crystal & space group & case & method & ionization energy [eV] \\
\hline
HfS$_{4}$Sr$_{2}$ (100) surface & Pbam, no. 55 & 10.9 Å film & rev-vdW-DF2 & 5.37 \\
Al$_{4}$As$_{3}$InSb$_{2}$ (100) surface & C2, no. 5 & 18.8 Å film & HSE06 & 5.35 \\
AcOSbSe$_{2}$ & P4/nmm, no. 129 & nanosheet, 1 layer & HISS & 5.40 \\
BaZnO2 & Pnma & (100) surface, 14.9 Å film & r²SCAN+SOC & 3.14 \\
AcAsOZn (100) surface & P4/nmm, no. 129 & 8.3 Å film & mTASK & 3.33 \\
CuAsO2 & - & sheet & HISS & 5.58 \\
HgAsP & R3m & (11-20) surface, 5.1 Å film & PBEsol & 4.49 \\
O$_{2}$Y (010) surface & C2/m, no. 12 & 5.6 Å film & LAK & 3.94 \\